Computed values

Task: estimate the r²SCAN result for a Zn atom (bonded to 4 O; 2.59 Å from the defect) at interstitial H (charge -1; as a hydroxyl; nearest metals Zn at 2.6 Å, In at 2.6 Å, In at 2.7 Å, Ga at 3.0 Å and In at 3.4 Å) in amorphous InGaZnO4 (cooled at 270 K/ps) (remark: not checked against measurements; a learned potential made the glass; metals trap two of the electrons, and in HSE06 such forms are almost never as stable as charge +1; without the cell's charged background, about 0.2 eV higher per unit of positive charge; with the core hole its sign may differ).
Answer: Zn 1s BE shift (initial state only) vs. mean Zn BE of the defect-free film -0.44 eV and initial-state ΔBE(Zn 1s) vs. the same atom without the defect 0.30 eV